According to PW91, hexagonal Au2 Cd1 Ge1 Pt2 in P-6m2 (at a pressure of 1.5 GPa) has a density of states within about 0.2 eV of the Fermi level of 0.393 states/eV per atom.
According to PBE, cubic Hg2 Na1 in Fd-3m (in the NaAg2 lattice) (remark: doubtful) has a density of states within about 0.2 eV of the Fermi level of 0.299 states/eV per atom.
At the r2SCAN+D3(BJ) level, orthorhombic SiSe2 in Ibam (+3% biaxial strain in the (100) plane) shows a hole mass (harmonic mean over directions) of 1.301 m_e, an energy relative to the unstrained cell of 8.816 meV/atom and a mean in-plane stress, positive in tension of 1.665 GPa.
According to r2SCAN, tetragonal Pb1 Se5 Sn4 in I4/mmm has a formation energy of -0.46 eV per atom.